## C17H18OS2 [Iba2]
r2SCAN+rVV10 results
me* along a: 1.9 m₀
electron mass parallel to the c-axis: 2.0 m₀
electron effective mass along the b axis: 12 m₀

## tetragonal CoB [I41/amd, #141]
r2SCAN results
avg. spin mag. moment per Co (own + induced): 0.31 Bohr magnetons

## hexagonal AlSe [P-6m2, #187]
r2SCAN+rVV10 results
bulk modulus divided by modulus of rigidity: 1.66
longitudinal sound velocity: 3.97 km s⁻¹
shear wave velocity: 2.29 km s⁻¹
average sound velocity: 2.55 km s⁻¹
Debye temperature TD: 259 K
minimal lattice thermal conductivity (k_min): 0.56 W/(m K)

## Y3Ni4Cu2 [C2/m]
r2SCAN results
ε2 at 3 eV excluding the intraband (Drude) term: 12
ε2 at 5 eV excluding the intraband (Drude) term: 5.8

## Mg2AgZnGa [P21/m]
r2SCAN results
main component Vzz of the EFG tensor at Ga: -3.74 ×10²¹ V/m²
EFG asymmetry (Ga): 0.37
abs(CQ) for Ga: 15.5 MHz
highest zero-field quadrupole resonance frequency of the Ga nuclei: 7.90 MHz

## Ba5Sr2Mg [Pmc21]
r2SCAN results
formation enthalpy: -0.01 eV atom⁻¹

## tetragonal CaLaBi6 [P4/mmm, #123]
r2SCAN+rVV10 results
reflectance at a wavelength of 450 nm: 66 %
reflectance at a wavelength of 550 nm: 69 %
reflectance at a wavelength of 633 nm: 73 %
reflectance at a wavelength of 650 nm: 73 %

## rhombohedral CaLaNi2 [R3m, #160]
r2SCAN+rVV10 results
ρλ along the worst axis: 58.1 ×10⁻¹⁶ Ω m²

## hexagonal LaAlSn [P-6m2, #187]
r2SCAN results
ρλ along the worst axis: 83.1 ×10⁻¹⁶ Ω m²

## orthorhombic LuCmTe3 [Cmcm, #63]
r2SCAN+rVV10 results
me* along a: 0.31 m₀
electron mass parallel to the c-axis: 0.77 m₀
electron effective mass along the b axis: 1.1 m₀

## cubic TiNbMnFe [F-43m, #216]
r2SCAN results
plasma frequency: 3.68 eV
Fermi-surface rms average of vF: 4.93 ×10⁵ m/s
interconnect figure of merit ρλ: 19.3 ×10⁻¹⁶ Ω m²

## Pu3TeBr7 [P3m1]
r2SCAN+rVV10 results
conduction-band effective mass parallel to the ab plane: 18 m₀
electron mass parallel to the c-axis: 46 m₀

## tetragonal La2ScPt4Ge3 [P-4m2, #115]
r2SCAN results
shear modulus of elasticity: 24.7 GPa
Young's modulus: 69.3 GPa
Poisson coefficient: 0.41
density: 10.9 g/cm3
bulk modulus: 122 GPa
universal anisotropy factor AU: 1.1

## orthorhombic CaAg5Sn2 [Immm, #71]
r2SCAN results
main component Vzz of the EFG tensor at Ca: -0.93 ×10²¹ V/m²
EFG asymmetry (Ca): 0.97
abs(CQ) for Ca: 0.918 MHz
highest zero-field quadrupole resonance frequency of the Ca nuclei: 0.177 MHz
main component Vzz of the EFG tensor at Sn: 6.47 ×10²¹ V/m²
EFG asymmetry (Sn): 0.95

## orthorhombic Cu2C3N3H3I2 [Cmc21, #36]
r2SCAN results
nearest-neighbour bond length d(C–H): 1.08 angstrom
nearest-neighbour bond length d(C–N): 1.32 angstrom
nearest-neighbour bond length d(Cu–N): 2.00 angstrom
nearest-neighbour bond length d(Cu–I): 2.60 angstrom

## trigonal TlCaBiCl6 [P-31c, #163]
r2SCAN+rVV10 results
3p-projected electron count per Cl site in the occupied bands: 5.6
occupied Cl 3p band centre relative to the VBM: -2.03 eV